Within HSE06, an interstitial molybdenum atom (Mo_i) in m-hafnium(IV) oxide (spin-polarized, total moment 1 μB at charge state +3 and 2 μB at charge state +2, not the lowest-energy structure but a metastable one at charge state +3) (remark: the host also self-traps holes; such energies were too low in their lab check) is found to have an E_em^vert (h⁺ capture, initial q = +2) of 1.63 eV and a vertical optical transition energy for hole ionization at q = +3 of 3.55 eV. Within DD-r2SCAN, antimony substituting for nitrogen (Sb_N) in β-trisilicon tetranitride (N site, CN = 3 (Si), d_avg = 1.74 Å, M = 0 μB (q = +4), 1 μB (q = +3)) (remark: it has rearranged away from the named sites; an unsure charge correction; such values missed their lab check) is found to have a vertical photoluminescence energy for electron capture at charge +4 of 5.57 eV and a vertical optical transition energy for hole ionization at q = +4 of 1.38 eV. Within DD-r2SCAN, rhenium substituting for gallium (Re_Ga) in hexagonal gallium mononitride (μ_tot(q = +2) = 2 μB, μ_tot(q = +1) = 1 μB) (remark: such values missed their lab check) is found to have a vertical photoluminescence energy for electron capture at charge +2 of 0.82 eV, a vertical photoionization energy for electron emission from charge state +1 of 1.99 eV, an E_em^vert (h⁺ capture, initial q = +1) of 1.71 eV and a vertical optical transition energy for hole ionization at q = +2 of 2.87 eV. Iron substituting for silicon (Fe_Si) in alpha-quartz silicon(IV) oxide (spin-polarized, total moment 4 μB at charge state 0 and 5 μB at charge state -1, not the lowest-energy structure but a metastable one at charge state -1) was studied in HSE06 (remark: such energies were too low in their lab check), where its vertical photoluminescence energy for electron capture at charge 0 equals 4.12 eV, its vertical photoionization energy for electron emission from charge state -1 equals 6.65 eV, its E_em^vert (h⁺ capture, initial q = -1) equals 1.17 eV and its vertical optical transition energy for hole ionization at q = 0 equals 3.70 eV.